Simulation summary

Q: What does r2SCAN give for Ta4Ag3Al4C2 [P-3m1, No. 164]?
A: The enthalpy of formation is -0.37 eV/atom.